Calculated properties

[TPSS] Pt2S3Se (Pm): theoretical minimum direct band gap = 0.755 eV